First-principles data

Q: What does r²SCAN give for the complex formed by titanium at the hafnium position and interstitial hydrogen in orthorhombic HfO2 (Pca21, No. 29) (charge -3, C1 symmetry, atom: the defect's H, with 2 Hf and 5 O as neighbours)?
A: The single-atom (Einstein) wavenumber (stiffest axis, with all other atoms held) is 1549 cm-1, the single-atom (Einstein) wavenumber (middle axis, with all other atoms held) is 1395 cm-1 and the single-atom (Einstein) wavenumber (softest axis, with all other atoms held) is 1042 cm-1.

Task: estimate the RPBE//rev-vdW-DF2 result for CH3OH* → CH3O* + H* on Rh(211) precovered with 9.4 CO/nm² (surface cell area 1.07 nm²) (remark: the layer rearranges into a higher form than its reference, and a lower one may exist; the reactant is unbound in this method, so this means little).
Answer: activation barrier from the adsorbed reactant 1.02 eV

Q: What does PW6B95-D3(BJ)//ωB97X-D3(BJ) give for the gas-phase ligand exchange MoO2F2 + SiCl4 → MoO2ClF + SiCl3F (remark: not checked against measurements)?
A: The activation enthalpy at 298 K (from separated reactants, singlet path) is 56.7 kJ/mol.

Q: What does LC-ωPBE-D3(BJ)/SMD//B3LYP-D4 give for the solution-phase Si-Si bond oxidation of SiF3-SiH2OH (Si cluster model, oxidizer: H2O2, solvent: water) (reactants plus 3 explicit H2O, etchant conc. 1 M, multistep oxidative route) (remark: this method missed its lab check; the change with temperature is unreliable)?
A: The log10 of the Eyring rate per bond in s⁻¹ (80 °C, 1 mol/L of etchant) is 1.1.